{"formula": "clean monoclinic HfO2(001) slab", "case": "surface Hf atom (bonded to 6 O, and to F of the adsorbate; 1.1 Å below the adsorbate-free surface's top heavy atom) beside reacted WF6 (split into F5OW (with O from the slab, on Hf) and F (on Hf)), adsorbate coverage of 0.95 per nm²", "xc": "PBEsol ΔSCF on r²SCAN+rVV10 geometries", "remark": "its lab check passed, but had no case like this; the surface is metastable, as it has a lower form; other products may be lower; less sure for a transition metal in a compound", "Hf 4f7/2 binding energy shift relative to the substrate peak [eV]": -0.13}